Relaxed structures from a DFT study of B on Si's site near the interface of SiO2 on the polar faces of 4H-SiC

They can include metastable forms and reference structures, such as a clean host or a free molecule. Learned potentials proposed many of the starting structures, and made any amorphous part.

A periodic cell (BC91H8O63Si119, charge -3), relaxed in r2SCAN:
282
Lattice="11.0972 0 0 -0.4268 11.089 0 -0.8096 0.6209 25.9901" pbc="T T T"
C 4.068 4.653 0.503
C 4.935 1.637 0.639
C 3.19 7.631 0.635
C 7.962 1.031 0.736
C 0.945 5.322 0.736
C 6.281 6.893 0.742
C 8.256 8.913 0.745
C 10.839 0.111 0.766
C 1.886 2.394 0.754
C 10.001 3.081 0.782
C 7.031 3.892 0.777
C 0.19 8.297 0.801
C 5.309 9.816 0.784
C 2.319 10.567 0.752
C 9.082 6.173 0.875
Si 3.635 2.91 1.233
Si 2.75 5.865 1.17
Si 6.6 2.177 1.345
Si 5.771 5.171 1.298
Si 4.934 8.069 1.334
Si 1.901 8.82 1.34
Si 7.055 10.274 1.272
Si 1.453 0.666 1.379
Si 0.597 3.59 1.382
Si 8.719 4.377 1.391
Si -0.278 6.608 1.438
B 7.868 7.317 1.366
Si 9.95 9.473 1.374
Si 4.041 11.042 1.357
Si 9.631 1.378 1.493
C 2.752 5.844 3.12
C 7.878 7.319 3.12
C 6.594 2.15 3.228
C 3.621 2.901 3.159
C 5.73 5.113 3.193
C 4.883 8.073 3.213
C 1.909 8.806 3.226
C 7.038 10.308 3.187
C 4.037 11.039 3.233
C 1.47 0.668 3.256
C 9.601 1.393 3.325
C 0.618 3.612 3.257
C 8.734 4.358 3.261
C -0.223 6.578 3.287
C 10.001 9.523 3.255
Si 5.314 3.39 3.832
Si 2.338 4.126 3.818
Si 7.445 5.627 3.819
Si 4.453 6.342 3.813
Si 1.492 7.07 3.845
Si 6.617 8.546 3.798
Si 6.178 0.423 3.852
Si 3.185 1.178 3.85
Si 0.21 1.896 3.911
Si 8.296 2.636 3.885
Si 10.443 4.849 3.883
Si 9.551 7.797 3.852
Si 3.614 9.303 3.855
Si 0.617 10.022 3.871
Si 8.726 10.751 3.889
C 6.168 0.409 5.747
C 5.312 3.372 5.738
C 2.341 4.115 5.729
C 7.442 5.596 5.727
C 4.449 6.333 5.722
C 1.49 7.065 5.74
C 6.594 8.552 5.718
C 3.183 1.162 5.755
C 0.198 1.889 5.789
C 8.294 2.625 5.765
C 10.44 4.841 5.764
C 9.575 7.797 5.753
C 3.606 9.292 5.75
C 0.62 10.02 5.768
C 8.723 10.749 5.772
Si 1.48 0.661 6.399
Si 9.575 1.39 6.385
Si 6.587 2.13 6.376
Si 3.611 2.885 6.381
Si 0.638 3.623 6.38
Si 8.721 4.359 6.359
Si 5.734 5.107 6.352
Si 2.757 5.838 6.375
Si -0.221 6.574 6.363
Si 7.862 7.32 6.356
Si 4.89 8.059 6.361
Si 1.908 8.789 6.381
Si 10.007 9.521 6.386
Si 7.013 10.267 6.384
Si 4.038 11.014 6.382
C 8.729 4.36 8.242
C 5.732 5.114 8.242
C -0.213 6.585 8.246
C 7.865 7.332 8.24
C 1.482 0.67 8.291
C 9.578 1.396 8.262
C 6.583 2.128 8.263
C 3.615 2.89 8.284
C 0.644 3.629 8.261
C 2.76 5.843 8.277
C 4.89 8.065 8.264
C 1.911 8.797 8.276
C 10.011 9.537 8.275
C 7.016 10.279 8.282
C 4.037 11.022 8.282
Si 6.998 3.862 8.844
Si 9.163 6.112 8.836
Si 7.876 0.919 8.918
Si 4.883 1.653 8.94
Si 1.913 2.403 8.923
Si 10.035 3.116 8.859
Si 4.038 4.614 8.916
Si 1.053 5.35 8.91
Si 6.168 6.834 8.89
Si 3.193 7.568 8.914
Si 0.2 8.308 8.899
Si 8.299 9.05 8.902
Si 5.312 9.787 8.917
Si 2.334 10.526 8.916
Si -0.661 11.266 8.906
C 10.05 3.114 10.724
C 6.998 3.863 10.701
C 9.165 6.124 10.69
C 7.885 0.936 10.836
C 1.917 2.421 10.829
C 4.042 4.623 10.822
C 1.056 5.354 10.825
C 6.174 6.84 10.793
C 3.198 7.58 10.826
C 0.203 8.309 10.789
C 8.301 9.062 10.796
C 5.316 9.794 10.829
C 2.334 10.535 10.809
C -0.66 11.281 10.796
C 4.888 1.655 10.864
Si 8.736 4.367 11.146
Si 1.476 0.686 11.413
Si 5.778 5.093 11.405
Si -0.262 6.575 11.409
Si 7.896 7.31 11.401
Si 1.901 8.809 11.421
Si 10.019 9.549 11.398
Si 7.028 10.29 11.444
Si 9.603 1.44 11.461
Si 6.604 2.184 11.462
Si 3.615 2.909 11.498
Si 0.602 3.626 11.468
Si 2.768 5.851 11.453
Si 4.908 8.066 11.466
Si 4.026 11.008 11.478
C 8.737 4.341 12.877
C 1.483 0.672 13.277
C 5.814 5.078 13.286
C -0.284 6.539 13.306
C 7.904 7.277 13.297
C 1.88 8.793 13.306
C 10.019 9.568 13.276
C 7.024 10.282 13.343
C 9.591 1.456 13.434
C 6.619 2.178 13.397
C 0.568 3.625 13.42
C 2.781 5.857 13.368
C 4.921 8.054 13.419
C 4.026 10.98 13.411
C 3.58 2.919 13.468
Si 9.599 7.82 13.837
Si 8.357 2.865 13.941
Si 5.345 3.411 13.949
Si 10.207 4.801 13.898
Si 7.63 5.451 13.853
Si 4.553 6.295 13.925
Si 1.415 7.067 13.904
Si 0.62 10.044 13.891
Si 8.734 10.788 13.936
Si 6.175 0.434 13.97
Si 3.165 1.148 13.961
Si 0.228 1.874 13.982
Si 2.248 4.19 14.043
Si 6.666 8.525 13.971
Si 3.561 9.216 14.032
C 8.728 4.404 15.2
H 1.264 7.133 15.354
O 9.544 7.952 15.482
O 0.679 10.206 15.549
O 6.044 0.435 15.597
O 2.964 1.026 15.604
O 5.486 3.611 15.603
O 4.756 6.159 15.572
O 6.988 8.574 15.617
O 8.741 10.526 15.578
O 0.427 1.653 15.665
O 2.035 4.458 15.68
O 3.334 8.944 15.667
Si 8.494 9.009 16.127
Si 1.534 0.546 16.219
H 8.713 4.448 16.287
Si 5.186 4.907 16.516
H 10.365 1.717 17.059
Si 2.415 5.126 17.105
O 2.444 6.745 17.126
Si 3.085 8.24 17.113
Si 6.203 0.75 17.15
O 7.414 1.797 17.355
O 3.897 4.577 17.45
O 6.283 5.272 17.653
O 8.763 8.956 17.703
O 4.86 1.442 17.766
O 4.545 8.174 17.802
O 1.234 11.502 17.83
O 9.997 1.525 17.936
O 6.074 10.412 17.881
O 2.103 9.1 18.083
O 1.508 4.578 18.336
Si 8.597 2.146 18.395
O 8.726 3.766 18.554
Si 5.581 9.068 18.642
O 8.953 6.48 18.718
Si 8.399 7.993 18.939
Si 1.493 10.329 18.944
O 6.787 8.072 19.055
Si 4.551 2.211 19.162
Si 5.878 5.034 19.241
O 2.991 2.603 19.313
O 5.493 3.477 19.421
Si 8.698 5.077 19.504
Si 1.879 3.712 19.667
H 4.83 5.929 19.719
O 0.08 10.022 19.661
O 8.169 1.436 19.789
O 4.859 9.552 19.992
O 7.216 5.235 20.138
O 0.517 3.01 20.201
O 2.52 10.671 20.177
O 4.975 1.164 20.311
O 9.061 8.595 20.273
O 9.79 4.875 20.671
Si 4.072 10.763 20.695
Si -0.99 9.692 20.83
O 2.425 4.664 20.888
Si 8.67 1.158 21.297
Si -0.52 3.607 21.314
O 9.268 10.987 21.318
O 9.52 2.475 21.731
O 1.023 6.688 21.772
O -0.216 9.024 22.081
O 7.354 0.919 22.22
Si 1.651 5.252 22.201
O 4.543 10.656 22.239
O 0.417 4.207 22.509
Si 0.189 7.638 22.795
Si 5.638 11.509 23.11
O 9.94 6.83 23.231
O 2.547 5.517 23.511
O 5.217 1.571 23.824
O 8.817 4.49 24.104
O 1.168 7.913 24.051
O 4.107 3.706 24.214
O 6.674 8.258 24.231
O 9.753 2.047 24.322
O 5.092 6 24.322
O 3.962 8.183 24.308
O 2.376 10.113 24.322
O 6.184 10.655 24.342
O -0.007 11.263 24.33
O 2.628 1.58 24.351
O 8.702 10.379 24.358
Si 9.535 5.925 24.517
Si 3.696 5.187 24.629
Si 4.075 2.211 24.758
Si 2.464 8.564 24.791
Si 5.366 7.517 24.877
Si 7.324 9.632 24.893
Si 1.497 11.322 24.908
Si 9.622 11.637 24.906
Si 8.788 3.146 25.058
O 7.437 2.16 25.319
O -0.128 5.705 25.288
O 8.492 6.809 25.384
H 0.995 3.025 25.649
H 6.261 4.511 25.674
H -0.652 8.865 25.696
H 4.473 10.442 25.682

A periodic cell (BC91H8O63Si119, charge -2, net moment 1 μB), relaxed in r2SCAN:
282
Lattice="11.0972 0 0 -0.4268 11.089 0 -0.8096 0.6209 25.9901" pbc="T T T"
C 4.066 4.651 0.507
C 4.932 1.635 0.643
C 3.187 7.626 0.636
C 7.96 1.026 0.734
C 0.941 5.32 0.735
C 6.279 6.891 0.743
C 8.253 8.91 0.746
C 10.837 0.109 0.768
C 1.882 2.39 0.756
C 9.999 3.076 0.786
C 7.03 3.888 0.779
C 0.187 8.295 0.802
C 5.306 9.813 0.784
C 2.317 10.563 0.753
C 9.08 6.171 0.877
Si 3.63 2.908 1.231
Si 2.744 5.862 1.169
Si 6.601 2.172 1.343
Si 5.772 5.17 1.294
Si 4.931 8.067 1.33
Si 1.899 8.816 1.34
Si 7.053 10.271 1.266
Si 1.451 0.661 1.375
Si 0.594 3.589 1.379
Si 8.717 4.375 1.392
Si -0.28 6.605 1.437
B 7.866 7.315 1.367
Si 9.947 9.471 1.371
Si 4.039 11.038 1.356
Si 9.626 1.375 1.491
C 2.75 5.845 3.123
C 7.877 7.32 3.124
C 6.594 2.151 3.23
C 3.621 2.901 3.159
C 5.73 5.113 3.193
C 4.882 8.072 3.214
C 1.907 8.807 3.228
C 7.036 10.31 3.186
C 4.036 11.037 3.235
C 1.469 0.669 3.255
C 9.601 1.392 3.326
C 0.618 3.612 3.258
C 8.733 4.359 3.263
C -0.223 6.577 3.289
C 10.001 9.522 3.255
Si 3.186 1.179 3.848
Si 5.315 3.392 3.833
Si 2.339 4.128 3.816
Si 7.445 5.628 3.818
Si 4.453 6.343 3.814
Si 1.492 7.073 3.844
Si 6.617 8.548 3.796
Si 6.176 0.425 3.851
Si 0.209 1.898 3.913
Si 8.297 2.639 3.883
Si 10.441 4.85 3.884
Si 9.551 7.798 3.852
Si 3.614 9.303 3.854
Si 0.615 10.023 3.87
Si 8.726 10.749 3.888
C 6.171 0.417 5.747
C 5.315 3.381 5.738
C 2.343 4.125 5.73
C 7.444 5.604 5.728
C 4.453 6.342 5.723
C 1.493 7.074 5.742
C 6.597 8.561 5.718
C 3.186 1.173 5.754
C 0.201 1.898 5.79
C 8.297 2.633 5.766
C 10.444 4.85 5.765
C 9.578 7.806 5.754
C 3.61 9.303 5.752
C 0.623 10.029 5.768
C 8.725 10.758 5.772
Si 1.482 0.669 6.397
Si 9.578 1.397 6.384
Si 6.588 2.138 6.374
Si 3.615 2.894 6.38
Si 0.639 3.631 6.379
Si 8.725 4.367 6.36
Si 5.736 5.115 6.352
Si 2.762 5.846 6.376
Si -0.22 6.581 6.363
Si 7.865 7.328 6.356
Si 4.892 8.067 6.359
Si 1.91 8.798 6.381
Si 10.008 9.528 6.386
Si 7.016 10.274 6.383
Si 4.04 11.024 6.382
C 8.731 4.362 8.242
C 5.731 5.114 8.242
C -0.213 6.585 8.245
C 7.865 7.334 8.238
C 1.482 0.672 8.288
C 9.579 1.397 8.259
C 6.584 2.13 8.26
C 3.615 2.889 8.281
C 0.644 3.631 8.26
C 2.761 5.845 8.277
C 4.89 8.066 8.262
C 1.91 8.8 8.275
C 10.012 9.537 8.274
C 7.016 10.282 8.28
C 4.037 11.023 8.281
Si 6.999 3.863 8.845
Si 9.163 6.113 8.834
Si 7.876 0.92 8.917
Si 4.884 1.654 8.938
Si 1.913 2.404 8.924
Si 10.036 3.115 8.858
Si 4.037 4.613 8.915
Si 1.053 5.351 8.912
Si 6.168 6.834 8.89
Si 3.192 7.569 8.913
Si 0.2 8.306 8.899
Si 8.298 9.049 8.902
Si 5.312 9.786 8.918
Si 2.334 10.526 8.915
Si -0.662 11.267 8.906
C 10.048 3.105 10.723
C 6.993 3.855 10.699
C 9.163 6.118 10.686
C 7.882 0.928 10.832
C 1.912 2.413 10.828
C 4.039 4.615 10.821
C 1.052 5.347 10.824
C 6.17 6.833 10.791
C 3.196 7.572 10.824
C 0.199 8.301 10.789
C 8.298 9.054 10.795
C 5.313 9.788 10.828
C 2.331 10.528 10.806
C -0.663 11.276 10.795
C 4.883 1.651 10.863
Si 8.733 4.36 11.145
Si 1.474 0.68 11.412
Si 5.775 5.09 11.404
Si -0.262 6.568 11.409
Si 7.892 7.303 11.401
Si 1.899 8.803 11.422
Si 10.017 9.545 11.399
Si 7.026 10.286 11.444
Si 9.597 1.434 11.462
Si 6.606 2.175 11.463
Si 3.608 2.904 11.499
Si 0.602 3.622 11.467
Si 2.765 5.845 11.455
Si 4.906 8.062 11.466
Si 4.025 11.002 11.479
C 8.736 4.344 12.876
C 1.483 0.675 13.274
C 5.812 5.08 13.281
C -0.284 6.54 13.306
C 7.906 7.279 13.292
C 1.881 8.795 13.303
C 10.02 9.567 13.273
C 7.024 10.284 13.34
C 9.593 1.454 13.431
C 6.618 2.179 13.393
C 0.569 3.625 13.417
C 2.782 5.859 13.367
C 4.922 8.055 13.417
C 4.025 10.981 13.409
C 3.582 2.92 13.465
Si 9.599 7.82 13.842
Si 8.359 2.871 13.937
Si 10.206 4.8 13.901
Si 7.629 5.452 13.858
Si 4.554 6.296 13.93
Si 1.417 7.07 13.904
Si 0.621 10.046 13.891
Si 8.736 10.787 13.936
Si 6.174 0.435 13.972
Si 3.166 1.149 13.964
Si 0.229 1.875 13.989
Si 5.347 3.413 13.955
Si 2.249 4.192 14.045
Si 6.669 8.526 13.972
Si 3.561 9.216 14.035
C 8.731 4.409 15.2
H 1.264 7.142 15.353
O 9.546 7.956 15.482
O 0.68 10.21 15.545
O 6.05 0.437 15.595
O 2.964 1.029 15.602
O 5.491 3.615 15.603
O 4.763 6.16 15.57
O 6.991 8.575 15.613
O 8.741 10.527 15.575
O 0.43 1.656 15.664
O 2.027 4.465 15.675
O 3.335 8.944 15.664
Si 8.495 9.012 16.132
Si 1.536 0.547 16.224
H 8.717 4.451 16.287
Si 5.188 4.91 16.521
H 10.371 1.729 17.073
Si 2.412 5.127 17.106
O 2.444 6.746 17.119
Si 3.086 8.241 17.116
Si 6.209 0.75 17.153
O 7.424 1.793 17.348
O 3.894 4.574 17.442
O 6.282 5.274 17.656
O 8.764 8.957 17.705
O 4.868 1.446 17.765
O 4.547 8.174 17.799
O 1.234 11.503 17.832
O 10.002 1.523 17.946
O 6.077 10.409 17.877
O 2.102 9.103 18.079
O 1.507 4.578 18.335
Si 8.6 2.147 18.398
O 8.727 3.767 18.549
Si 5.583 9.066 18.643
O 8.956 6.48 18.715
Si 8.401 7.991 18.942
Si 1.492 10.328 18.947
O 6.788 8.07 19.053
Si 4.554 2.212 19.162
Si 5.882 5.036 19.248
O 2.992 2.602 19.308
O 5.492 3.479 19.424
Si 8.701 5.077 19.502
Si 1.88 3.71 19.666
H 4.833 5.933 19.722
O 0.079 10.021 19.661
O 8.166 1.438 19.79
O 4.86 9.552 19.991
O 7.221 5.235 20.14
O 0.52 3.006 20.201
O 2.52 10.67 20.177
O 4.975 1.164 20.311
O 9.062 8.593 20.275
O 9.795 4.873 20.668
Si 4.073 10.762 20.693
Si -0.991 9.692 20.829
O 2.426 4.663 20.887
Si 8.671 1.158 21.296
Si -0.518 3.604 21.312
O 9.267 10.986 21.319
O 9.521 2.474 21.734
O 1.023 6.688 21.773
O -0.217 9.026 22.084
O 7.356 0.918 22.225
Si 1.65 5.25 22.197
O 4.541 10.656 22.239
O 0.417 4.206 22.51
Si 0.187 7.638 22.791
Si 5.639 11.506 23.107
O 9.938 6.83 23.232
O 2.546 5.516 23.512
O 5.22 1.567 23.831
O 8.807 4.491 24.111
O 1.162 7.909 24.055
O 4.106 3.703 24.223
O 6.675 8.252 24.233
O 9.756 2.047 24.326
O 5.093 5.995 24.329
O 3.959 8.176 24.311
O 2.377 10.108 24.329
O 6.181 10.651 24.344
O -0.008 11.259 24.333
O 2.628 1.576 24.357
O 8.702 10.376 24.363
Si 9.532 5.925 24.514
Si 3.694 5.186 24.625
Si 4.077 2.207 24.756
Si 2.461 8.557 24.787
Si 5.366 7.513 24.874
Si 7.322 9.629 24.89
Si 1.495 11.317 24.906
Si 9.62 11.635 24.903
Si 8.787 3.144 25.056
O 7.439 2.154 25.322
O -0.132 5.697 25.291
O 8.493 6.81 25.389
H 0.991 3.021 25.65
H 6.259 4.508 25.675
H -0.652 8.864 25.697
H 4.47 10.439 25.682

A periodic cell (BC91H8O63Si119, charge -1), relaxed in r2SCAN:
282
Lattice="11.0972 0 0 -0.4268 11.089 0 -0.8096 0.6209 25.9901" pbc="T T T"
C 4.035 4.693 0.514
C 3.141 7.665 0.619
C 7.928 1.097 0.74
C 4.904 1.678 0.661
C 0.931 5.343 0.738
C 6.173 6.971 0.694
C 8.178 9.002 0.705
C 10.785 0.169 0.79
C 1.843 2.42 0.78
C 9.936 3.193 0.848
C 7 3.954 0.805
C 0.13 8.353 0.777
C 5.261 9.87 0.776
C 2.276 10.596 0.762
B 7.659 7.491 1.096
Si 3.595 2.943 1.239
Si 2.702 5.897 1.182
Si 10.582 6.629 1.21
Si 7.003 10.353 1.245
Si 5.734 5.218 1.292
Si 4.854 8.129 1.309
Si 1.843 8.837 1.334
Si 1.416 0.694 1.389
Si 6.574 2.225 1.36
Si 0.567 3.641 1.404
Si 9.911 9.508 1.369
Si 3.996 11.08 1.361
Si 9.586 1.45 1.517
Si 8.619 4.511 1.53
C 8.672 6.5 1.658
C 2.769 5.848 3.132
C 6.59 2.144 3.249
C 3.614 2.906 3.17
C 5.739 5.118 3.204
C -0.18 6.553 3.242
C 8.018 7.167 3.162
C 4.894 8.068 3.195
C 1.908 8.805 3.225
C 7.041 10.297 3.17
C 4.026 11.039 3.241
C 1.459 0.672 3.27
C 9.595 1.381 3.349
C 0.616 3.611 3.284
C 9.997 9.507 3.256
C 8.727 4.3 3.368
Si 6.654 8.509 3.727
Si 6.169 0.411 3.85
Si 5.308 3.389 3.841
Si 2.337 4.134 3.822
Si 4.457 6.34 3.817
Si 1.491 7.057 3.821
Si 3.615 9.301 3.849
Si 3.178 1.182 3.855
Si 0.205 1.9 3.927
Si 8.296 2.603 3.928
Si 10.457 4.862 3.898
Si 7.451 5.547 3.898
Si 9.654 7.761 3.87
Si 0.618 10.02 3.868
Si 8.733 10.734 3.887
C 6.176 0.399 5.75
C 2.348 4.121 5.742
C 4.463 6.333 5.728
C 1.506 7.067 5.744
C 6.626 8.53 5.674
C 3.188 1.167 5.763
C 0.203 1.89 5.806
C 8.297 2.606 5.806
C 5.318 3.371 5.751
C 10.45 4.843 5.79
C 7.444 5.579 5.782
C 9.605 7.794 5.771
C 3.621 9.293 5.751
C 0.63 10.021 5.772
C 8.735 10.742 5.776
Si 4.908 8.054 6.34
Si 1.485 0.659 6.4
Si 9.584 1.378 6.395
Si 6.587 2.12 6.384
Si 3.616 2.887 6.386
Si 0.644 3.624 6.385
Si 8.737 4.344 6.383
Si 5.732 5.101 6.37
Si 2.769 5.841 6.376
Si -0.2 6.57 6.37
Si 7.887 7.311 6.353
Si 1.918 8.786 6.378
Si 10.021 9.516 6.391
Si 7.028 10.252 6.365
Si 4.042 11.014 6.382
C 7.873 7.324 8.24
C 1.486 0.661 8.298
C 9.585 1.378 8.271
C 6.583 2.114 8.271
C 3.619 2.877 8.293
C 0.651 3.619 8.27
C 8.738 4.346 8.266
C 5.73 5.101 8.257
C 2.768 5.834 8.284
C -0.202 6.574 8.256
C 4.903 8.057 8.253
C 1.917 8.79 8.279
C 10.021 9.526 8.285
C 7.022 10.263 8.274
C 4.041 11.011 8.287
Si 6.998 3.847 8.845
Si 9.172 6.106 8.831
Si 7.879 0.903 8.912
Si 4.886 1.642 8.941
Si 1.916 2.392 8.928
Si 10.046 3.096 8.858
Si 4.038 4.601 8.922
Si 1.061 5.34 8.914
Si 6.174 6.824 8.886
Si 3.2 7.559 8.908
Si 0.208 8.292 8.902
Si 8.306 9.036 8.9
Si 5.318 9.774 8.913
Si 2.339 10.514 8.915
Si -0.656 11.254 8.912
C 10.056 3.086 10.724
C 6.989 3.839 10.7
C 9.168 6.112 10.685
C 7.882 0.912 10.83
C 1.913 2.401 10.839
C 4.043 4.601 10.835
C 1.057 5.336 10.83
C 6.172 6.823 10.791
C 3.201 7.561 10.824
C 0.201 8.289 10.799
C 8.302 9.038 10.803
C 5.316 9.776 10.827
C 2.333 10.516 10.809
C -0.661 11.265 10.809
C 4.884 1.642 10.876
Si 8.737 4.347 11.112
Si 1.478 0.667 11.416
Si 5.776 5.085 11.397
Si -0.252 6.555 11.405
Si 7.887 7.292 11.395
Si 1.904 8.792 11.423
Si 10.019 9.534 11.404
Si 7.026 10.27 11.445
Si 9.592 1.416 11.457
Si 6.61 2.154 11.456
Si 3.606 2.893 11.506
Si 0.609 3.614 11.463
Si 2.77 5.838 11.46
Si 4.907 8.053 11.466
Si 4.028 10.989 11.483
C 8.742 4.332 12.838
C 1.481 0.669 13.276
C 5.819 5.074 13.282
C -0.282 6.527 13.313
C 7.904 7.264 13.298
C 1.883 8.789 13.303
C 10.02 9.55 13.278
C 7.024 10.271 13.338
C 9.587 1.444 13.442
C 6.623 2.169 13.396
C 0.569 3.619 13.421
C 2.787 5.853 13.37
C 4.922 8.048 13.416
C 4.024 10.972 13.41
C 3.586 2.914 13.474
Si 7.64 5.431 13.812
Si 8.359 2.872 13.894
Si 10.199 4.786 13.865
Si 4.556 6.292 13.933
Si 1.424 7.067 13.907
Si 9.599 7.808 13.863
Si 0.621 10.037 13.895
Si 8.732 10.77 13.941
Si 6.173 0.419 13.973
Si 3.167 1.139 13.971
Si 0.228 1.867 14.001
Si 5.351 3.406 13.973
Si 6.664 8.52 13.974
Si 3.559 9.209 14.042
Si 2.25 4.189 14.051
C 8.723 4.4 15.164
H 1.265 7.144 15.354
O 9.538 7.942 15.497
O 0.672 10.206 15.545
O 6.066 0.421 15.592
O 2.96 1.02 15.604
O 5.512 3.62 15.609
O 4.787 6.159 15.566
O 6.986 8.56 15.611
O 8.735 10.515 15.577
O 0.429 1.655 15.665
O 1.992 4.476 15.67
O 3.327 8.937 15.664
Si 8.484 9.004 16.145
Si 1.531 0.541 16.228
H 8.703 4.439 16.25
Si 5.181 4.909 16.532
H 10.39 1.746 17.105
Si 2.392 5.126 17.108
O 2.437 6.743 17.111
Si 3.071 8.242 17.123
Si 6.213 0.747 17.152
O 7.441 1.779 17.33
O 3.874 4.563 17.42
O 4.872 1.468 17.727
O 6.268 5.282 17.664
O 8.745 8.958 17.715
O 4.532 8.175 17.801
O 1.219 11.505 17.829
O 6.057 10.409 17.887
O 10.005 1.528 17.965
O 2.077 9.102 18.071
O 1.487 4.572 18.329
Si 8.597 2.155 18.398
O 8.712 3.779 18.515
O 8.937 6.482 18.71
Si 5.563 9.066 18.656
Si 1.462 10.325 18.943
Si 8.381 7.989 18.954
Si 4.541 2.215 19.132
O 6.769 8.069 19.061
O 2.977 2.591 19.27
Si 5.872 5.038 19.259
O 5.473 3.483 19.413
Si 8.693 5.074 19.492
O 0.04 10.027 19.638
Si 1.871 3.696 19.656
H 4.823 5.935 19.73
O 8.151 1.469 19.794
O 4.829 9.543 19.999
O 7.217 5.225 20.142
O 0.516 2.993 20.2
O 2.485 10.671 20.169
O 4.964 1.152 20.262
O 9.041 8.589 20.286
O 9.791 4.859 20.647
Si 4.038 10.768 20.674
Si 10.083 9.699 20.824
O 2.439 4.644 20.867
Si 8.652 1.173 21.3
Si -0.519 3.603 21.31
O 9.231 10.986 21.313
O 1.084 6.714 21.715
O 9.524 2.472 21.75
O -0.212 9.039 22.062
O 7.322 0.946 22.215
Si 1.665 5.262 22.165
O 4.48 10.701 22.224
O 0.42 4.234 22.487
Si 0.234 7.647 22.739
Si 5.592 11.539 23.08
O 10.036 6.785 23.196
O 2.552 5.522 23.485
O 5.199 1.586 23.852
O 1.187 7.923 24.015
O 4.128 3.741 24.25
O 8.809 4.595 24.163
O 5.056 6.049 24.326
O 6.73 8.229 24.28
O 3.95 8.272 24.258
O 2.322 10.162 24.326
O 6.112 10.621 24.281
O -0.051 11.343 24.344
O 2.605 1.629 24.377
O 9.74 2.157 24.38
O 8.655 10.479 24.359
Si 9.724 5.93 24.536
Si 3.669 5.215 24.628
Si 4.06 2.242 24.772
Si 5.322 7.573 24.826
Si 2.444 8.61 24.766
Si 10.01 0.64 24.922
Si 7.298 9.689 24.851
Si 1.454 11.374 24.914
Si 8.759 3.252 25.103
O 7.42 2.226 25.336
O 0.053 5.557 25.287
O 9.018 6.862 25.62
H 0.95 3.057 25.675
H 6.281 4.564 25.705
H -0.678 8.995 25.671
H 4.421 10.496 25.673
